formula	space group	method	formation energy [eV/atom]
rhombohedral O$_{6}$PbRb$_{2}$SSe	R$\bar{3}$m, rhombohedral	SevenNet-0 (machine-learned potential)	-1.45